| formula | symmetry | method | computed absorption onset relative to the band gap [eV] | photon energy at which the direct absorption coefficient reaches 10 μm⁻¹ [eV] | linear absorption coefficient (direct transitions, 589 nm) [per μm] | photovoltaic efficiency limit of a 0.5 μm film from direct optical transitions [%] |
|---|---|---|---|---|---|---|
| Ba4Cr2WMoO12 | R-3m | r2SCAN+U shifted to the HSE06 gap | 0.57 | 2.27 | 3.0 | 13.8 |